Simulation summary

scalar-relativistic r2SCAN predicts that an isolated pair of neutral Br atoms (lowest electronic state found, classical scattering by the repulsive part of the potential, by centre-of-mass energy) (remark: not checked against measurements) has a cross section for momentum transfer at an energy of 100 eV of 4.48 Å², a cross section for momentum transfer at an energy of 300 eV of 2.73 Å², a cross section for momentum transfer at an energy of 1000 eV of 1.45 Å² and a cross section for momentum transfer at an energy of 3000 eV of 0.763 Å².
scalar-relativistic CCSD(T) predicts that an isolated Mg⁰–Zr⁰ atom pair (CM-frame energies, classical scattering off the repulsive wall of the lowest electronic state found) (remark: not checked against measurements; less sure, as one determinant describes the pair poorly) has a cross section for momentum transfer at an energy of 100 eV of 3.74 Å², a cross section for momentum transfer at an energy of 300 eV of 2.04 Å², a cross section for momentum transfer at an energy of 1000 eV of 0.992 Å² and a cross section for momentum transfer at an energy of 3000 eV of 0.462 Å².
scalar-relativistic PBE0 gives an isolated Cd⁰–Te⁰ atom pair (CM-frame energies, classical scattering off the repulsive wall of the lowest electronic state found) (remark: not checked against measurements) a cross section for momentum transfer at an energy of 100 eV of 5.43 Å², a cross section for momentum transfer at an energy of 300 eV of 3.58 Å², a cross section for momentum transfer at an energy of 1000 eV of 2.04 Å² and a cross section for momentum transfer at an energy of 3000 eV of 1.10 Å².
scalar-relativistic LDA gives an isolated Pd⁰–Pb⁰ atom pair (CM-frame energies, classical scattering off the repulsive wall of the lowest electronic state found) (remark: not checked against measurements) a cross section for momentum transfer at an energy of 100 eV of 5.69 Å², a cross section for momentum transfer at an energy of 300 eV of 3.76 Å², a cross section for momentum transfer at an energy of 1000 eV of 2.17 Å² and a cross section for momentum transfer at an energy of 3000 eV of 1.22 Å².
scalar-relativistic PBE0 gives an isolated Si⁰–Ba⁰ atom pair (CM-frame energies, classical scattering off the repulsive wall of the lowest electronic state found) (remark: not checked against measurements) a cross section for momentum transfer at an energy of 100 eV of 4.65 Å², a cross section for momentum transfer at an energy of 300 eV of 2.65 Å², a cross section for momentum transfer at an energy of 1000 eV of 1.29 Å² and a cross section for momentum transfer at an energy of 3000 eV of 0.609 Å².
scalar-relativistic PBE0 predicts that an isolated pair of neutral Mo and Tc atoms (lowest electronic state found, classical scattering by the repulsive part of the potential, by centre-of-mass energy) (remark: not checked against measurements) has a cross section for momentum transfer at an energy of 100 eV of 4.33 Å², a cross section for momentum transfer at an energy of 300 eV of 2.95 Å², a cross section for momentum transfer at an energy of 1000 eV of 1.75 Å² and a cross section for momentum transfer at an energy of 3000 eV of 0.929 Å².
scalar-relativistic MP2 predicts that an isolated Ti⁰–Re⁰ atom pair (CM-frame energies, classical scattering off the repulsive wall of the lowest electronic state found) (remark: not checked against measurements; less sure, as one determinant describes the pair poorly; far from CCSD(T), as second order isn't enough) has a cross section for momentum transfer at an energy of 100 eV of 3.84 Å², a cross section for momentum transfer at an energy of 300 eV of 2.57 Å², a cross section for momentum transfer at an energy of 1000 eV of 1.49 Å² and a cross section for momentum transfer at an energy of 3000 eV of 0.805 Å².
scalar-relativistic LDA gives an isolated pair of neutral Zr and Au atoms (lowest electronic state found, classical scattering by the repulsive part of the potential, by centre-of-mass energy) (remark: not checked against measurements) a cross section for momentum transfer at an energy of 100 eV of 5.09 Å², a cross section for momentum transfer at an energy of 300 eV of 3.38 Å², a cross section for momentum transfer at an energy of 1000 eV of 1.99 Å² and a cross section for momentum transfer at an energy of 3000 eV of 1.10 Å².
scalar-relativistic ωB97M-V predicts that an isolated Mn⁰–Br⁰ atom pair (CM-frame energies, classical scattering off the repulsive wall of the lowest electronic state found) (remark: not checked against measurements) has a cross section for momentum transfer at an energy of 100 eV of 3.87 Å², a cross section for momentum transfer at an energy of 300 eV of 2.39 Å², a cross section for momentum transfer at an energy of 1000 eV of 1.26 Å² and a cross section for momentum transfer at an energy of 3000 eV of 0.624 Å².
scalar-relativistic CCSD(T) predicts that an isolated O⁰–Sn⁰ atom pair (CM-frame energies, classical scattering off the repulsive wall of the lowest electronic state found) (remark: not checked against measurements) has a cross section for momentum transfer at an energy of 100 eV of 3.08 Å², a cross section for momentum transfer at an energy of 300 eV of 1.80 Å², a cross section for momentum transfer at an energy of 1000 eV of 0.891 Å² and a cross section for momentum transfer at an energy of 3000 eV of 0.405 Å².
scalar-relativistic ωB97M-V gives an isolated Ni⁰–Br⁰ atom pair (CM-frame energies, classical scattering off the repulsive wall of the lowest electronic state found) (remark: not checked against measurements) a cross section for momentum transfer at an energy of 100 eV of 3.64 Å², a cross section for momentum transfer at an energy of 300 eV of 2.33 Å², a cross section for momentum transfer at an energy of 1000 eV of 1.30 Å² and a cross section for momentum transfer at an energy of 3000 eV of 0.662 Å².
scalar-relativistic LDA gives an isolated Mg⁰–Bi⁰ atom pair (CM-frame energies, classical scattering off the repulsive wall of the lowest electronic state found) (remark: not checked against measurements) a cross section for momentum transfer at an energy of 100 eV of 4.12 Å², a cross section for momentum transfer at an energy of 300 eV of 2.51 Å², a cross section for momentum transfer at an energy of 1000 eV of 1.29 Å² and a cross section for momentum transfer at an energy of 3000 eV of 0.642 Å².
scalar-relativistic PBE0 gives an isolated Nb⁰–I⁰ atom pair (CM-frame energies, classical scattering off the repulsive wall of the lowest electronic state found) (remark: not checked against measurements) a cross section for momentum transfer at an energy of 100 eV of 5.72 Å², a cross section for momentum transfer at an energy of 300 eV of 3.55 Å², a cross section for momentum transfer at an energy of 1000 eV of 1.92 Å² and a cross section for momentum transfer at an energy of 3000 eV of 1.03 Å².
scalar-relativistic r2SCAN predicts that an isolated pair of neutral P and Sc atoms (lowest electronic state found, classical scattering by the repulsive part of the potential, by centre-of-mass energy) (remark: not checked against measurements) has a cross section for momentum transfer at an energy of 100 eV of 3.25 Å², a cross section for momentum transfer at an energy of 300 eV of 1.90 Å², a cross section for momentum transfer at an energy of 1000 eV of 0.839 Å² and a cross section for momentum transfer at an energy of 3000 eV of 0.369 Å².
scalar-relativistic ωB97M-V predicts that an isolated pair of neutral Sn and Hf atoms (lowest electronic state found, classical scattering by the repulsive part of the potential, by centre-of-mass energy) (remark: not checked against measurements) has a cross section for momentum transfer at an energy of 100 eV of 5.56 Å², a cross section for momentum transfer at an energy of 300 eV of 3.55 Å², a cross section for momentum transfer at an energy of 1000 eV of 2.03 Å² and a cross section for momentum transfer at an energy of 3000 eV of 1.14 Å².
scalar-relativistic PBE0 gives an isolated Ca⁰–Sb⁰ atom pair (CM-frame energies, classical scattering off the repulsive wall of the lowest electronic state found) (remark: not checked against measurements) a cross section for momentum transfer at an energy of 100 eV of 4.82 Å², a cross section for momentum transfer at an energy of 300 eV of 2.84 Å², a cross section for momentum transfer at an energy of 1000 eV of 1.44 Å² and a cross section for momentum transfer at an energy of 3000 eV of 0.715 Å².